| Crystal | Space group | System | Method | Work function [eV] |
|---|---|---|---|---|
| Nb1 W8 | - | (100)-cut slab, around 10 angstroms thick, outermost tungsten swapped out for tantalum | r²SCAN | 4.24 |
| Ag3 Li1 O6 Ru2 (010) | C2/m, #12 | 8.9 Å thin film | r²SCAN | 4.87 |